DFT results

Calculations on Rb2K2Cd2SnSi (Amm2, No. 38) with PBEsol+D3 yield an alloy formation enthalpy from the Amm2 parent compounds RbKCdSn and RbKCdSi of 0.732 meV/atom.